First-principles data

ClF3 adsorbed on Si(100)-(2×1), with one OH and one H on each dimer, and every OH on the same side of the row, coverage 0.85 per nm², intact | r2SCAN+rVV10 (remark: at best metastable, as a reacted form is lower in r2SCAN+rVV10) | shortest bond from adsorbate Cl to surface O 2.27 Å | shortest hydrogen bond (O-H···F, from the surface's H to the acceptor) 1.87 Å | largest change in Cl-F bond length on adsorption 0.115 Å
amorphous mixed oxide of indium, gallium and zinc in the atomic proportions 2:1:2, O atom (bonded to 1 In and 3 Zn; 3.88 Å from the defect) at interstitial H (charge -1; as a hydroxyl; nearest metals Ga at 2.4 Å, Zn at 2.4 Å, Zn at 2.6 Å, Zn at 2.7 Å and Zn at 2.9 Å) | r2SCAN (remark: such values missed their lab check; a learned potential made the glass; metals trap two of the electrons, and in HSE06 such forms are almost never as stable as charge +1; includes a lasting rearrangement of the glass) | quadrupole coupling C_Q of ¹⁷O -2.49 MHz | field-gradient asymmetry η 0.15
nickel interstitial embedded in the layer of an unsupported 2H-WSe<sub>2</sub> monolayer | dielectric-dependent range-separated hybrid r2SCAN (remark: the same atoms are lower as another defect; such values missed their lab check) | transition level above valence band (0/-1) 2.31 eV | transition level below conduction band (0/-1) 0.27 eV | transition level relative to the vacuum level (0/-1) -3.46 eV
disordered RuO2 layer on Ru(0001), with 3.8 OH per nm² (a model of ruthenium's native oxide), reaction O-[C3H9Si]* + Ru(EtCp)2 → O-Ru(EtCp)* + [C3H9Si]EtCp (Ru(EtCp)2 = bis(ethylcyclopentadienyl)ruthenium) at a full inhibitor layer of (dimethylamino)trimethylsilane (bound by SiMe3(NMe2) + H* → SiC3H9* + C2H7N; 2.5 per nm²), less one molecule per cell,, 1.57 nm² cell | optB88-vdW//r2SCAN+rVV10 (remark: not checked against measurements; a structure isn't fully relaxed; from a constrained structure, not a true saddle; its electronic state is in doubt; one patch of a glass that a learned potential made; other bonds change too) | transition-state energy (relative to the separated reactants) 2.52 eV | activation barrier (from the adsorbed state) 3.61 eV
gas-phase ion-pair formation e⁻ + GeEt4 → GeEt3⁺ + C2H5⁻ + e⁻ | ωB97M-V//ωB97X-D3(BJ) (remark: not checked against measurements) | thermochemical threshold energy at 0 K 9.53 eV
the gas-phase dissociative ionization e⁻ + SbCl2(OEt) → SbCl(OEt) + Cl⁺ + 2 e⁻ | ωB97M-V//ωB97X-D3(BJ) (remark: not checked against measurements) | thermochemical threshold energy at 0 K 16.53 eV
aluminum nitride, oxygen–vacancy complex (O<sub>N</sub>–V<sub>N</sub>), charge -1, spin 1/2, about Cs symmetry, nucleus: N with 4 Al at 1.88 to 2.01 Å, 2.01 Å from the atom with the most spin, mean of 2 alike | DD-PBE0 on HSE06 geometries | isotropic ¹⁴N hyperfine coupling a 19.5 MHz | axial ¹⁴N hyperfine coupling b (A∥ = a + 2b) 1.59 MHz | quadrupole coupling eQVzz/h of ¹⁴N 0.65 MHz | net spin on the atom (in its Voronoi cell) 0.037 electrons
V_O near the a-Al<sub>2</sub>O<sub>3</sub>/a-InGaZn<sub>4</sub>O<sub>7</sub> interface, layer: amorphous InGaZn<sub>4</sub>O<sub>7</sub>, distance from interface 1: 3.7 Å, bonded atoms: 1 In + 3 Zn | HSE06 (remark: one site in one model) | net spin moment (charge state +2) 0.00 μB | shortest distance across the vacancy, Zn-Zn (charge state +2) 3.40 Å